DFT results

| Compound | System | Method | Remark | Infrared intensity per cell for polarization perpendicular to the surface [km/mol] |
|---|---|---|---|---|
| OH-terminated amorphous SiO₂ (4.1 OH nm⁻²) | band of the Si-O stretch of OH bonded to Si (mixed with the motion of the slab's own bonds; the lower in wavenumber of 2 such; one mode per cell) at the reacting site before the step O-H* + O-HfI3* → (O)2HfI2* + HI (earlier: HfI4 binds at O-H and loses I as HI), supercell cross-section 1.5 nm² | r²SCAN+rVV10 | not checked against measurements; one small patch, and a learned potential made the glass | 26 |